Simulation summary

Compound	Symmetry	Case	Theory	Electronic DOS in a window of about ±0.2 eV centered on the Fermi energy [states/eV per atom]	Mean biaxial stress (tension positive) [GPa]
CaGa2	P6_3/mmc	(0001) in-plane biaxial strain of +2%	DFT (r2SCAN)	0.098	2.611